compound  system  method  remark  log10(p_vap/Pa) at -25 °C  log10(p_vap/Pa) at 25 °C  log10(p_vap/Pa) at 75 °C  sublimation temperature at 1 Torr vapor pressure [K]
Zr(NO3)4(s)  molecular crystal, SG P21/c, 4 f.u./primitive cell, hypothetical packing modeled on the Ti analog  r²SCAN+rVV10//rev-vdW-DF2  the same calculation in rev-vdW-DF2 missed its lab check on differences between like compounds; melting and decomposition are ignored  -4.4  -0.9  1.5  364